r2SCAN predicts that a neutral Pt-on-Au antisite defect (PtAu) in AuPt (space group P4/nmm) (supercell of 36 atoms, under platinum-rich conditions) has an E_f of 0.19 eV. mBEEF predicts that a neutral O-site vacancy (VO) (4-fold site) in hexagonal promethium sesquioxide (supercell of 30 atoms, under oxygen-rich conditions) (remark: doubtful: it includes the strain energy of another functional's geometry) has an E_f of 6.86 eV. r²SCAN+D3(BJ) predicts that a neutral Al-site vacancy (VAl) in Al4Ag5 (space group I4/mmm) (supercell of 27 atoms, under aluminum-rich conditions) has an E_f of 0.23 eV. r²SCAN+D3(BJ) predicts that a neutral S-on-Sn antisite in 2H-SnS2 (space group P-3m1) (27-atom cell, S-rich) has an E_f of 1.63 eV.